Computed values

## LaZn3N3 in P6_3/mmc, hexagonal, Ga_{Zn} center (4-fold site), site fraction 1/18
GGA-PBEsol results
remark: doubtful
net μ_spin per cell: 0.250 μ_B
highest spin moment of any atom: 0.032 μ_B

## CaSnP2O8 in C2/m, monoclinic, Sb_{Sn} center, site fraction 1/4
N12 results
net μ_spin per cell: 1.002 μ_B
highest spin moment of any atom: 0.254 μ_B

## Ta4Co5Sb5 in I-4, tetragonal, Fe_{Co} center (7-fold site), site fraction 1/10
r²SCAN+rVV10 results
net μ_spin per cell: 1 μ_B
highest spin moment of any atom: 1.268 μ_B

## RuPt12Pd3 in P4/mmm, tetragonal, Co_{Pt} center (site 3 of 5), site fraction 1/24
GGA-PBEsol results
remark: doubtful
net μ_spin per cell: 3.645 μ_B

## BaZnCr2O8 in R-3, rhombohedral, Zn_{Cr}× center, 36-atom supercell
r²SCAN results
net μ_spin per cell: 4 μ_B
highest spin moment of any atom: 1.020 μ_B

## Cs2SbSnH in P-1, neutral Sb interstitial, 30-atom cell
GGA-PBEsol results
remark: doubtful: the moment doesn't fit the electron count, so bands are partly filled on this k-mesh
net μ_spin per cell: 0.766 μ_B
highest spin moment of any atom: 0.119 μ_B

## cubic perovskite BaNbO3 in Pm-3m, cubic, Mn_{Nb} center, 12.5% Mn doping
r²SCAN results
remark: doubtful
net μ_spin per cell: 3.402 μ_B

## LN-type ZnTiO3, Mn_{Zn} center, 25% Mn doping
r²SCAN+rVV10 results
net μ_spin per cell: 5 μ_B
highest spin moment of any atom: 4.431 μ_B

## RaPdO3 in P6_3mc, hexagonal, Cu_{Pd} center, site fraction 1/6
GGA-PBEsol results
remark: doubtful: the cell isn't fully relaxed
net μ_spin per cell: 1 μ_B
highest spin moment of any atom: 0.456 μ_B

## Au4FBr3 in Cmm2, orthorhombic, Pt_{Au} center (next to 2 Br), site fraction 1/16
TPSSh results
remark: doubtful
net μ_spin per cell: 1 μ_B

## Cs2Li3GaO4 in Ibam, N substituting for O, 1 in 16
TASK results
net μ_spin per cell: 1 μ_B
highest spin moment of any atom: 0.619 μ_B

## ordered MgSe0.5Te0.5 in Cm, monoclinic, Ga_{Mg} center (site 4 of 4), site fraction 1/16
DFT-LDA results
remark: doubtful: the moment doesn't fit the electron count, so bands are partly filled on this k-mesh
net μ_spin per cell: 0.883 μ_B
highest spin moment of any atom: 0.287 μ_B